DFT results

rhombohedral Pb6SnS7 (R-3, No. 148) | DFT-LDA | bulk modulus B 66 GPa
CaLaS2 (P4/mmm), (110) surface, 8.6 Å film | r2SCAN meta-GGA | nearest-neighbor distance averaged over all atoms 2.834 Å | height difference between the highest and lowest nuclei in the film 6.043 Å | minimum distance between any two atoms 2.758 Å
rhombohedral Mg2IrAl3 (R-3m, No. 166), neutral antisite magnesium on the aluminum sublattice (Mg(Al)), supercell size: 24 atoms | rev-vdW-DF2 | mean density of states in a window of roughly ±0.4 eV centred on EF 0.327 states/eV per atom
monoclinic V6B3C (C2/m, No. 12) | MACE-MPA-0 (machine-learned potential) | bulk modulus B 227 GPa
InSbTe2 (R-3m), (10-10) surface, 5.1 Å film | HISS (remark: doubtful: it includes the strain energy of another functional's geometry) | surface energy γ 0.17 J/m²
Hf3ZrS6Se2 (P3m1), neutral S vacancy (site 3 of 6), 48-atom cell | TASK | maximum atom-resolved spin moment 0.340 μB
Ba2LuInSe5 (P21), neutral Lu-on-Ba antisite (site 2 of 2), 36-atom cell | r²SCAN+D3(BJ) | calculated largest energy gap near the Fermi level 1.634 eV | calculated energy gap between occupied and unoccupied states 0.000 eV
tetragonal RhPtCu2 (P4/mmm, No. 123), neutral platinum-site vacancy (V(Pt)), supercell size: 32 atoms | HSE06 hybrid DFT | mean density of states in a window of roughly ±0.4 eV centred on EF 0.881 states/eV per atom
monoclinic SrFeN2 (P21/c, No. 14), (110) facet, 8.8 Å slab | DFT-LDA | calculated VBM–CBM gap 0.00 eV
orthorhombic ordered Rb0.5Na0.5Mg0.5Cd0.5Bi (Pmm2, No. 25) | GGA-PBEsol | volume 33.0 Å^3/atom
monoclinic Hf8Ni6CuAu (Cm, No. 8) | r²SCAN+rVV10 | mean density of states in a window of roughly ±0.4 eV centred on EF 0.646 states/eV per atom
monoclinic ordered Hf0.5Zr0.5Se1.5Te0.5 (C2/m, No. 12), isolated sheet, 3 layers thick | rVV10 (remark: doubtful: the cells may differ in a second way, such as a distortion that only some of them made, so their differences needn't come from the stated change) | EA 5.24 eV
trigonal Cd3SSe2 (P3m1, No. 156), gallium incorporated on the cadmium sublattice (Ga(Cd)) (site 3 of 6), 1 in every 18 substituted | r2SCAN meta-GGA | ΔE_sub 1.00 eV
triclinic Ba9In4N (P-1, No. 2), neutral antisite barium on the indium sublattice (Ba(In)), supercell size: 28 atoms | r²SCAN+SOC | mean density of states in a window of roughly ±0.4 eV centred on EF 0.890 states/eV per atom
fluorite-type RaF2, (111) facet, 11.0 Å slab | HSE06 hybrid DFT | nearest-neighbor distance averaged over all atoms 2.732 Å | height difference between the highest and lowest nuclei in the film 8.964 Å | minimum distance between any two atoms 2.727 Å
trigonal UBi2O6 (P-3m1, No. 164), (10-11) facet, 9.5 Å slab | r2SCAN meta-GGA | EA 4.48 eV
face-centered cubic Ir, (311) facet, 10.4 Å slab | r2SCAN meta-GGA | surface energy γ 3.14 J/m²
tetragonal Y2ScRh3 (P4/mmm, No. 123), (101) facet, 9.4 Å slab | r2SCAN meta-GGA | surface energy γ 1.82 J/m²
Hg2ZnSeTe2 (P3m1), neutral Se vacancy, 24-atom cell, from the pure elements | optB88-vdW (remark: doubtful: it includes the strain energy of another functional's geometry) | formation enthalpy 1.09 eV
Fe2IrRh6 (C2/m), (001) surface, 12.9 Å film | HSEsol | magnetization M 1.12 Bohr magnetons per atom
Bi4MoWO12 (Cm) | GGA-PBEsol (remark: doubtful: the cell and its end members may not have kept one structure) | energy relative to the composition-weighted average of Bi2WO6 and Bi2MoO6 in their C2/m forms -0.260 meV per atom
orthorhombic Cu2GeSe3 (Cmc21, No. 36) | HSE06 hybrid DFT | mass per unit volume 5.519 g cm⁻³ | nearest-neighbor distance averaged over all atoms 2.380 Å | unit cell dimension a 11.81 Å | lattice constant b 6.843 Å | lattice parameter c 6.505 Å | mean separation ⟨d⟩ between germanium and its 4 closest neighbors 2.398 Å; vs experiment: Cu2GeSe3 (tetragonal): density 5.57 g/cm³ (300 K)
rhombohedral Rh4SiP (R-3m, No. 166), arsenic incorporated on the phosphorus sublattice (As(P)), 1 in every 4 substituted | GGA-PBEsol | ΔE_sub 1.19 eV
orthorhombic Pd4Ni2Ge2Si (Amm2, No. 38), zinc incorporated on the palladium sublattice (Zn(Pd)) (site 1 of 3), 1 in every 16 substituted | r2SCAN meta-GGA | ΔE_sub 0.90 eV
tetragonal Ba2Nb5O9 (P4/mmm, No. 123), nitrogen incorporated on the oxygen sublattice (N(O)) (site 4 of 4), 1 in every 18 substituted | PBEsol+DMFT | largest paramagnetic-state d-shell local moment at long times 0.150 μB | highest instantaneous on-site magnetic moment of the d electrons 1.563 μB
monoclinic ordered Al1.5Ga2.5C3 (Pm, No. 6) | HSE06 hybrid DFT | median of the energy distribution of optical transitions 6.231 eV
Ag2In2STeSe2 (C2) | GGA-PBEsol | Hill shear modulus 14.74 GPa | aggregate Young's modulus Y (VRH) 40.39 GPa | max. Γ phonon freq. (computed cell) 290.3 1/cm | energy relative to the composition-weighted average of Ag2In2STe3 and Ag2In2SSe3 in their C2 forms 2.991 meV per atom | Poisson's ratio (Voigt–Reuss–Hill average) 0.370 | longitudinal sound speed in the polycrystalline material 3.530 km s⁻¹
orthorhombic Ti5VPd3 (Fmm2, No. 42) | MACE-MPA-0 (machine-learned potential) | Hill shear modulus 46.07 GPa | aggregate Young's modulus Y (VRH) 125.2 GPa | max. Γ phonon freq. (computed cell) 305.8 1/cm | energy relative to the composition-weighted average of Ti2Pd and V2Pd in their I4/mmm forms 23.57 meV per atom | Poisson's ratio (Voigt–Reuss–Hill average) 0.359 | longitudinal sound speed in the polycrystalline material 5.408 km s⁻¹
Hf2TiNi2 (C2/m) | r2SCAN meta-GGA | unit cell dimension a 6.646 Å | lattice constant b 8.573 Å | lattice parameter c 3.323 Å
SrRh2Ga2 (I4/mmm), (100) surface, 6.5 Å film | r2SCAN meta-GGA | mean density of states in a window of roughly ±0.2 eV centred on EF 0.324 states/eV per atom
Ru6Pt (C2/m) | GGA-PBEsol | bulk modulus B 335 GPa
trigonal ordered Sn0.25Si0.75 (P3m1, No. 156), germanium incorporated on the tin sublattice (Ge(Sn)) (site 2 of 2), 1 in every 8 substituted | GGA-PBEsol | ΔE_sub -0.39 eV